First-principles data

Within r2SCAN+rVV10, C13H9N4S3 [P-1, no. 2] is found to have an energy above hull of 262 meV/atom, a cohesive energy of 5.07 eV/atom and a density of 1.72 g/cm³.
Within r2SCAN + spin-orbit coupling, MoNi14Cu [P4/mmm, no. 123] is found to have a magnetic anisotropy constant of 0.10 MJ/m³ and a magnetic anisotropy energy of 0.0090 meV per magnetic atom.
Within DFT-r2SCAN, D019 MoIr3 is found to have a quadrupole coupling size (Ir) of 75.2 MHz and a highest NQR line (Ir) of 38.4 MHz.
melt-quenched amorphous Ni68Si27Ta5 was studied in DFT-r2SCAN (remark: a learned potential made the glass; the density missed its lab check), where its Young's modulus equals 131.134 GPa.
CoP2O7 [P21, no. 4] was studied in r2SCAN+U, where its shear modulus equals 52.3 GPa, its Young's modulus equals 129 GPa, its Poisson ratio equals 0.24, its density equals 3.36 g/cm³ and its hydrostatic bulk modulus equals 76.1 GPa.
Within r2SCAN with HSE06 band edges, V vacancy in V2O3(SeO4)2 [C2/c] (in equilibrium with the phases into which the crystal would decompose) is found to have a formation energy with Fermi level at valence band top (charge +3) of -0.47 eV and a formation energy with Fermi level at valence band top (charge +2) of 0.69 eV.
BaAu2SiTe4 [I222, no. 23] was studied in r2SCAN+rVV10, where its field gradient Vzz (Au) equals -35.9 ×10²¹ V/m² and its field gradient's asymmetry (Au) equals 0.15.
Within r2SCAN + spin-orbit coupling, BaCa2LaCo [P4/mmm, no. 123] is found to have an orbital moments (spins along c, Ba) of 0.000 μB, an orbital moments (spins along c, La) of -0.004 μB, an orbital moments (spins along a, Ba) of -0.005 μB and an orbital moments (spins along a, La) of 0.003 μB.
Within r2SCAN+rVV10, NbP (001) on MgCN2 (01-12) (remark: this method failed a lab check: work of separation) is found to have a work of separation of 0.47 J/m².
Within r2SCAN+rVV10, Rb2AgRuBr6 [C2/m] is found to have a net magnetic moment of 0.00 μB per atom.
Within r2SCAN + spin-orbit coupling, Zr2Co3Sn2 [R3m] is found to have a magnetic anisotropy constant of 0.066 MJ/m³ and a magnetic anisotropy energy of 0.016 meV per magnetic atom.
Cu2MnGeTe2S2 [C2, no. 5] was studied in DFT-r2SCAN, where its rms displacement at 298 K (S, a) equals 0.100 Å, its rms displacement at 298 K (S, b) equals 0.102 Å and its rms displacement at 298 K (S, c) equals 0.103 Å.
A neutral Si vacancy in BaZrSi3O9 [P-6c2] (Si-rich) was studied in DFT-r2SCAN, where its unrelaxed formation energy equals 16.45 eV and its change of net moment equals 2 μB.
Within DD-RSH-CAM, a sulfur vacancy (V_S) in Ba2Cu2Cd2S5 [C2/m, no. 12] (site 2a at 0 0 0) is found to have a transition level above valence band (+2/0) of 1.40 eV and a transition level below conduction band (+2/0) of 1.37 eV.
MnIrGa [Pnma, no. 62] was studied in DFT-r2SCAN, where its quadrupole coupling size (Ir) equals 234 MHz and its highest NQR line (Ir) equals 122 MHz.
Within r2SCAN + spin-orbit coupling, La6MnSb2 [P-62m, no. 189] is found to have an orbital moments (spins along c, Mn) of -0.012 μB.
Within DFT-r2SCAN, KFeIO6 [P312, no. 149] is found to have a theoretical band gap of 0.89 eV.
Within DFT-r2SCAN, Ba4AgSn [C2/c, no. 15] is found to have a field gradient Vzz (Ag) of 10.7 ×10²¹ V/m², a field gradient's asymmetry (Ag) of 0.43, a field gradient Vzz (Sn) of 6.68 ×10²¹ V/m² and a field gradient's asymmetry (Sn) of 0.20.
A thulium antisite on the uranium site (Tm_U) in Tm6UO12 [R-3, no. 148] (in the growth that favours it most) was studied in r2SCAN with HSE06 band edges, where its formation energy with Fermi level in mid gap equals 2.84 eV.
Within DFT-r2SCAN, the 193Ir Mössbauer spectrum of MgIr2Si [Cmcm, no. 63] is found to have a quadrupole splitting (Ir) of 0.71 mm/s, a field gradient Vzz (Ir) of 4.24 ×10²¹ V/m² and a field gradient's asymmetry (Ir) of 0.72.
the Sb (01-12)–1L PbI2 interface was studied in r2SCAN+rVV10 with HSE06 band edges (remark: this method failed a lab check: a barrier's change between two contacts, against spectra), where its electron barrier equals -0.143 eV.
An oxygen vacancy (V_O) in B8 barium oxide was studied in r2SCAN with HSE06 band edges (remark: further charges may be stable), where its transition level below conduction band (+2/+1) equals 1.50 eV and its transition level below conduction band (+1/0) equals 0.32 eV.
a vertical ZrSSe/PdSe2 heterostructure of monolayers was studied in r2SCAN+rVV10, where its interface dipole equals 0.078 eV.
Within r2SCAN with HSE06 band edges, Mg on Ho's site in HoTaO4 [C2/c] is found to have a unpaired electrons outside 4f shells (charge 0) of 1.
Within r2SCAN with HSE06 band edges, a scandium self-interstitial (Sc_i) in orthorhombic lanthanum scandate [Pnma, no. 62] (in the growth that favours it most) is found to have a formation energy with Fermi level in mid gap of 0.57 eV.
Within DFT-r2SCAN, CeMgPd [P-62m] is found to have a permittivity at 633 nm (ε1) of -8.0 and a permittivity at 633 nm (ε2) of 14.
Within DFT-r2SCAN, SrPtAuIn2 [P4/nmm] is found to have a field gradient Vzz (Pt) of -1.98 ×10²¹ V/m² and a field gradient's asymmetry (Pt) of 0.00.
A substitutional antimony impurity (Sb_Si) in open-framework silicon (Si24) (site 8f at 0 0.24 0.05, in the growth that favours it most) was studied in r2SCAN with HSE06 band edges (remark: further charges may be stable), where its formation energy with Fermi level in mid gap equals 0.79 eV.
A nitrogen substitutional on sulfur (N_S) in 1T-hafnium disulfide [P-3m1, no. 164] (in the growth that favours it most) was studied in r2SCAN+rVV10 with HSE06 band edges, where its formation energy with Fermi level in mid gap equals 1.15 eV.
Within r2SCAN with HSE06 band edges, a vanadium substitutional on tantalum in AgTaO3 (silver tantalate) [R-3c, no. 167] (in equilibrium with the phases into which the crystal would decompose) (remark: further charges may be stable) is found to have a formation energy with Fermi level at valence band top (charge +1) of 0.43 eV and a formation energy with Fermi level at valence band top (charge 0) of 1.41 eV.
Within r2SCAN + spin-orbit coupling, electrons in BaMg3Sn2 [C2/m] (remark: The undoped crystal's own electrons and holes change the coefficient by 10 μV/K or more up to 10²¹ per cm³ at 300 K, up to 10²¹ at 600 K and up to 10²¹ at 900 K, and the second set's often at heavier doping and lower temperature too. Those values, of which some even have their sign reversed, hang on the overlap, and on giving electrons and holes the same relaxation time. r2SCAN can close a real gap. HSE06 gives these bands no gap) is found to have a Seebeck coefficient at 300 K (doping 1e+18 per cm³) of 13 μV/K, a Seebeck coefficient at 300 K (doping 1e+19 per cm³) of 13 μV/K, a Seebeck coefficient at 300 K (doping 1e+20 per cm³) of 12 μV/K and a Seebeck coefficient at 300 K (doping 1e+21 per cm³) of 0 μV/K.
Ca3Ir4Si4 [I-43m, no. 217] was studied in DFT-r2SCAN, where its field gradient Vzz (Ir) equals -7.14 ×10²¹ V/m² and its field gradient's asymmetry (Ir) equals 0.00.